Computed values

Compound; Symmetry; Case; Theory; Remark; Result
gaseous TiCl3(OH); -; name: trichloro(hydroxo)titanium; ωB97X-D3(BJ); -; "Hirshfeld charge on the Ti atom 0.50 e; Hirshfeld charge on each Cl atom -0.14 e; Hirshfeld charge on the hydroxo ligand -0.09 e"
zinc-blende AlAs; F-43m; O_As-Hᵢ, ground-state structure at each charge state q; HSE06; not checked against measurements; "transition level above valence band (+2/0) 0.21 eV; pressure coefficient of the transition level's height above the valence band (+2/0) -80 meV/GPa; pressure coefficient of the transition level's depth below the conduction band (+2/0) 59 meV/GPa"
gas-phase reaction MoO2Br2 + Si(OOH)(OSiH3)3 → MoO(OOSi(OSiH3)3)(OH)Br2; -; "second reactant: a molecular model of a hydroperoxide; surface modeled: silica"; ωB97X-D3(BJ); -; "Hirshfeld charge on the Mo in the first reactant 0.83 e; H-O distance (reacting bond in the second reactant) 0.97 Å; H-O Mayer bond order (reacting bond in the second reactant) 0.96"
amorphous Ga2O3; -; "O atom (bonded to 3 Ga; 2.63 Å from the defect) at an O vacancy holding one H (charge -1; as H on metal; the missing O was bonded to 3 Ga; nearest metals Ga at 1.7 Å, Ga at 1.9 Å, Ga at 2.2 Å, Ga at 2.7 Å and Ga at 3.2 Å)"; LAK on r2SCAN geometries; "such values missed their lab check; a learned potential made the glass; metals trap two of the electrons, and in HSE06 such forms are almost never as stable as charge +1"; quadrupole coupling C_Q of ¹⁷O 6.40 MHz